First-principles data

Mg₃Cd₃STe₅ in P3m1, neutral V_Te defect (site 3 of 5), supercell size: 48 atoms, reference: pure elements
functional: GGA-PBEsol
E_f: 3.13 eV

Hf₆PtIn₂ in P-62m, neutral Hf_In defect, supercell size: 27 atoms, reference: pure elements
functional: GGA-PBEsol
E_f: 0.71 eV